crystal, space group, functional, refractive index at 589 nm (across c), refractive index at 589 nm (along c)
RbCaBr₂Cl, "P4/mbm, tetragonal", r2SCAN+rVV10 shifted to the HSE06 gap, 1.71, 1.70